According to RPBE, the coincidence interface of Pnma NiSi(010) with Ta-terminated WC-type TaN(0001) (matched at 5:19 surface cells, rotated by 7.4°, TaN strained by 3.5% and -3%) (remark: not checked against measurements; an idealized interface; the partner is strained, as a thick film wouldn't be; a lower structure may exist) has a work of cleaving inside the NiSi, leaving its interfacial layer attached of 2.44 J m-2.